{"formula": "ZrO2 (polar orthorhombic Pca2₁) doped with Dy on 18.8% of the cation sublattice and charge-balanced by vacancies on 4.69% of O sites", "case": "stress-free, one quasi-random Zr26Dy6O61 cell", "xc": "r2SCAN+rVV10", "remark": "the polar phase is strongly distorted; a more distorted form of the stress-free polar phase is lower", "mean static dielectric constant at fixed strain": 28.5, "static dielectric tensor component ε_11 at fixed strain, with 1 along the long axis a": 23.1, "static dielectric constant along b at fixed strain": 26.5, "static relative permittivity ε_r along the polar c-axis at constant strain": 36.0}